DFT results

[optB88-vdW//rev-vdW-DF2] NH3* on Al/Co-terminated CoAl(110) (remark: the same calculation in rev-vdW-DF2 missed its lab check): binding energy to the surface (negative if bound) = -0.92 eV
[rev-vdW-DF2//r²SCAN+rVV10] AlMe2Cl adsorbed on hydroxylated wurtzite ZnO(0001), with 5.6 bridging OH per nm², non-dissociative adsorption, θ = 0.92 nm⁻² (remark: not checked against measurements; the slab has an unscreened polarization field; counts from the monomer, though the vapour can be largely dimers; at best metastable, as a reacted form is lower in r2SCAN+rVV10; a bond of the surface opens): ΔE_ads (negative means binding) = -2.78 eV
[rev-vdW-DF2] acetic acid adsorbed on bare NiSi(010), in the setting Pnma, whose b is the shortest axis, non-dissociative adsorption, θ = 0.89 nm⁻² (remark: not checked against measurements; the thin slab distorts; the surface is metastable, as it has a lower form; at best metastable, as a reacted form is lower in r2SCAN+rVV10): ΔE_ads (negative means binding) = -1.63 eV
[optB88-vdW//rev-vdW-DF2] SiF(CH3)3 adsorbate on Ir(111) (remark: the same calculation in rev-vdW-DF2 missed its lab check): binding energy to the surface (negative if bound) = -0.52 eV, formation energy (gas-phase reference states: CH4, SiH4, HF, H2) = -1.29 eV
[r²SCAN+rVV10//rev-vdW-DF2] adsorbed CO on Al-terminated RuAl(100) carrying 5.6 pre-adsorbed C per nm², A = 1.07 nm² (remark: the same calculation in rev-vdW-DF2 missed its lab check on clean surfaces; the surface itself rearranges): binding energy to the surface (negative if bound) = -1.25 eV, adsorption energy relative to that on the clean surface (positive = destabilized) = -0.39 eV
[r²SCAN+rVV10] Al(tBu)3 adsorbed on α-cristobalite SiO2(101) with 4.9 single silanols per nm², non-dissociative adsorption, θ = 0.61 nm⁻² (remark: this method missed its lab check): ΔE_ads (negative means binding) = -1.57 eV
[HSE06-D3//r²SCAN+rVV10] N2H4 adsorbed on clean Si(100)-(2×2), primitive cell, buckled dimers, non-dissociative adsorption, θ = 0.85 nm⁻² (remark: the same calculation in r2SCAN+rVV10 missed its lab check; at best metastable, as a reacted form is lower in r2SCAN+rVV10): ΔE_ads (negative means binding) = -1.88 eV
[ωB97M-V//r²SCAN+rVV10] PhEt adsorbed on hydroxylated α-Al2O3(0001), with 15.3 bridging OH per nm², coverage 0.73 per nm², intact (remark: not checked against measurements): ΔE_ads (negative means binding) = -0.75 eV
[vdW-DF2] TiN(111) with a full layer of O in place of the next N layer, with adsorbed CF3COOH, non-dissociative adsorption, θ = 1.08 nm⁻² (remark: not checked against measurements; an idealized termination; at best metastable, as a reacted form is lower in r2SCAN+rVV10): ΔE_ads (negative means binding) = -0.39 eV
[RPBE-D3//r²SCAN+rVV10] HF on 4H-polytype SiC(0001) whose top Si atoms each carry one OH, non-dissociative adsorption, θ = 1.02 nm⁻² (remark: not checked against measurements; an idealized termination): ΔE_ads (negative means binding) = -0.36 eV
[rev-vdW-DF2] c-C(CH3)CH2CH2CH2CH2CH/Mo(110) (remark: this method missed its lab check): binding energy to the surface (negative if bound) = -1.53 eV, formation energy w.r.t. CH4(g) + H2(g) = 4.16 eV
[RPBE//rev-vdW-DF2] SiH3F adsorbed on the silicon-terminated (021) face of the C49 polymorph of TiSi2 (a axis shortest, b axis longest) (remark: the same calculation in rev-vdW-DF2 missed its lab check): binding energy to the surface (negative if bound) = 0.15 eV, energy of formation from HF(g), SiH4(g) and H2(g) = -0.83 eV
[r²SCAN+rVV10] HfCl4 adsorbate on a clean RuO2(110) substrate, non-dissociative adsorption, θ = 0.85 nm⁻² (remark: this method missed its lab check; partly dissociated, with a bond stretched by over 18%; the slab's magnetism is unchecked; the slab's magnetism is probably much exaggerated): ΔE_ads (negative means binding) = -3.31 eV
[r²SCAN+rVV10] HfCl4 adsorbed on fluorinated anatase TiO2(001), with 4.7 terminal F per nm², non-dissociative adsorption, θ = 0.78 nm⁻² (remark: not checked against measurements; the real surface's reconstruction is left out): ΔE_ads (negative means binding) = -2.15 eV
[optB88-vdW//rev-vdW-DF2] HCOOH adsorbed on Rh(111) precovered with 3.0 CH2CHCH2 per nm², 1.01 nm² cell (remark: the same calculation in rev-vdW-DF2 missed its lab check on clean surfaces): binding energy to the surface (negative if bound) = -0.59 eV
[vdW-DF2] CH3F adsorbed on Ru(0001) precovered with 1 ML H in fcc hollows, non-dissociative adsorption, θ = 0.99 nm⁻² (remark: not checked against measurements): ΔE_ads (negative means binding) = -0.19 eV